* bare TiN(100), reaction [C4H9S]* + Mo(PhEt)2 → [C4H9S]Mo(PhEt)* + PhEt (Mo(PhEt)2 = bis(ethylbenzene)molybdenum) at a full inhibitor layer of butanethiol (bound by BuSH → C4H9S* + ½ H2; 5.6 per nm²), less one molecule per cell,, 1.78 nm² cell, gas at 10 Pa: transition-state theory on optB88-vdW//r²SCAN+rVV10 (remark: not checked against measurements; a structure isn't fully relaxed; from a constrained structure, not a true saddle; the reference layer relaxed to a lower form; with estimated vibrations) log10 of the reactive sticking probability at 250 °C -30.9
* polar orthorhombic (Pca21) Hf0.5Zr0.5O2, (111) film at +2% biaxial strain, one quasi-random Hf16Zr16O64 cell, uniform polarization reversal with the polar and spacer layers swapping roles: DFT (LDA) (remark: not checked against measurements) Ps = ΔP/2 along the c axis 51.8 μC/cm²
* CuAl₂ in I4/mcm, #140, Mg_Cu center, rich conditions defined by equilibrium with the elemental solids or by vacancy formation energies falling to zero, other intermetallic or compound phases disregarded: DFT-r2SCAN (remark: not checked against measurements) heat of solution of bulk magnesium at the Cu-rich limit 1.76 eV, heat of solution of bulk magnesium at the Al-rich limit 1.28 eV
* free-standing α-Al₂O₃ in the corundum structure (R3̄c, (011̄2) slab, thickness = 3 cation layers), indices defined for lattice constants 4.8, 4.8, 13.0 Å, nothing adsorbed: one-shot HSE06 on r²SCAN+rVV10 orbitals and geometries (remark: not checked against measurements; the k-mesh can miss a band edge) bulk-based electron affinity of the surface with the higher vacuum level 1.64 eV, electron affinity E_vac − EC (bulk EC, lower of the two faces' vacuum levels) -0.23 eV
* pristine Mo(110), reaction MoOCl4 → MoOCl3* + Cl* at a full inhibitor layer of acetic acid (bound by AcOH → C2H3O* + O* + ½ H2; 3.9 per nm²), less one molecule per cell,, 10 Pa gas pressure, 1.54 nm² cell: transition-state theory on rev-vdW-DF2//r²SCAN+rVV10 (remark: not checked against measurements; from a constrained structure, not a true saddle; the product can fall back, so it assumes a further step that takes 1 s; with estimated vibrations) log10 of the net turnover frequency in s⁻¹ at 250 °C, neglecting competing reactions 3.6, log10 of the net turnover frequency in s⁻¹ at 400 °C, neglecting competing reactions 2.9, log10 of the net turnover frequency in s⁻¹ at 550 °C, neglecting competing reactions 2.4
* gaseous FeBr(CO)4⁺, singlet, cation of: bromotetracarbonyliron: B2GP-PLYP-D3(BJ)//ωB97X-D3(BJ) (remark: a ground state's spin is unsure) electronic energy difference E(quintet) − E(singlet) 0.46 eV, relative electronic energy of the triplet (singlet = 0) 0.53 eV
* amorphous InGaZnO4 of low density (5.24 g/cm³), O atom (bonded to 2 Ga and 1 Zn at 1.81 to 2.12 Å), defect-free, quenched sample 6: HSE06 on r²SCAN geometries (remark: such values missed their lab check; a learned potential made the glass) nuclear quadrupole coupling constant C_Q of ¹⁷O 5.74 MHz
* TaB in Cmcm, (111) top surface, current along [10-1], single crystal with fully diffuse surfaces: r²SCAN + a Boltzmann size-effect model (remark: not checked against measurements; its bulk resistivity comes from a calculation that missed its lab check) line resistivity at 295 K (5 nm CD, aspect ratio 1) 40.1 μΩ-cm, line resistivity at 295 K (10 nm CD, aspect ratio 1) 25.1 μΩ-cm, line resistivity at 295 K (20 nm CD, aspect ratio 1) 17.3 μΩ-cm